Crystal; Case; Method; Minimum Ni–Al bond length [angstrom]; max. Ni-Al bond distance [angstrom]; Lower end of the Ni–Ni bond-length range [angstrom]; Longest Ni-Ni bond distance [angstrom]; d(Ni–C_ads) [angstrom]
bare (110) face of NiAl; "surface Ni atom (bonded to 6 Al and 3 Ni, and to C of the adsorbate; 0.1 Å below the adsorbate-free surface's top heavy atom) beside intact adsorbed HCHO, coverage 1.08 per nm²"; r²SCAN+rVV10; 2.34; 2.75; 2.70; 2.89; 1.93